Calculated properties

harmonic transition-state theory on optB88-vdW//rev-vdW-DF2 run on CH₂C(a) → CHC(a) + H(a) on the Ru(101̄5) facet (remark: the same calculation in rev-vdW-DF2 missed its lab check on barriers) finished: log10 of the forward rate constant in s⁻¹ (200 °C) = 10.6, log10 of the forward rate constant in s⁻¹ (300 °C) = 11.0, log10 of the forward rate constant in s⁻¹ (400 °C) = 11.4, log10 of the backward rate constant in s⁻¹ (300 °C, per site at unit coverages) = 6.0
harmonic transition-state theory on RPBE//rev-vdW-DF2 run on CH₃C(O)₂CHC(CH₂)O(a) → CH₃C(O)₂CHC(CH)O(a) + H(a) on the Mo(110) facet finished: log10 of the forward rate constant in s⁻¹ (200 °C) = 6.2, log10 of the forward rate constant in s⁻¹ (300 °C) = 7.4, log10 of the forward rate constant in s⁻¹ (400 °C) = 8.3, log10 of the backward rate constant in s⁻¹ (300 °C, per site at unit coverages) = 4.0
harmonic transition-state theory on r2SCAN+rVV10//rev-vdW-DF2 run on CCN* dissociation into CN* and C* on Rh(111) (remark: the same calculation in rev-vdW-DF2 missed its lab check on barriers; the slab's lower magnetic state isn't used) finished: log10 of the forward rate constant in s⁻¹ (200 °C) = 1.7, log10 of the forward rate constant in s⁻¹ (300 °C) = 3.6, log10 of the forward rate constant in s⁻¹ (400 °C) = 4.9, log10 of the backward rate constant in s⁻¹ (300 °C, per site at unit coverages) = 0.2